Calculated properties

## (110) Cs₃Au₂Br surface in P4/mmm, 11.9 Å film
HSE06 results
ionization potential: 4.10 eV

## (112̄0) CsCrVCl₆ surface in P312, 12.4 Å film
HSE06 results
ionization potential: 6.09 eV

## (112̄0) ordered PbS₀.₅Te₀.₅ surface in R3m, 12.8 Å film
LDA results
ionization potential: 4.90 eV

## MgPbSnS3 in P3m1, (11-20) surface, 9.9 Å film
LDA results
ionization potential: 4.59 eV

## (010) BaSrZnP₂ surface in Cmc2₁, 8.3 Å film
BLYP results
ionization potential: 1.45 eV

## (010) ordered Zr₀.₇₅Ti₀.₂₅O₂ surface in Cmmm, 10.2 Å film
r2SCAN results
ionization potential: 7.04 eV

## (100) Ba₄As₂O surface in I4mm, 10.1 Å film
HSE06 results
ionization potential: 2.25 eV

## (010) ordered Cd₀.₂₅Zn₀.₇₅Te surface in Cm, 6.5 Å film
r2SCAN results
ionization potential: 5.47 eV

## (101̄0) FrSnAs surface in P6₃mc, 3.7 Å film
HISS+SOC results
ionization potential: 3.88 eV

## HfS₂Br₂, Te_S defect (site 2 of 2) in a sheet, 1 in 12
LDA results
ionization potential: 6.06 eV

## Ga₂NP, (110)-oriented film, about 9 Å thick (on the ordered crystal's own axes), with As for the outermost P
HSE06 results
ionization potential: 5.80 eV

## (001) RbMnO₄ surface in Pnma, 11.4 Å film
PBEsol results
ionization potential: 7.37 eV

## (100) LiMgBN₂ surface in I4̄m2, 7.6 Å film
LDA results
ionization potential: 5.06 eV

## (110) NpO₂ surface in Fm3̄m, 9.4 Å film
HSEsol results
ionization potential: 3.99 eV

## (112̄0) NaF₃ surface in R3̄m, 7.4 Å film
HSE06 results
ionization potential: 9.50 eV

## (100) K₂CdCl₄ surface in C2/m, 22.9 Å film
HISS results
ionization potential: 7.46 eV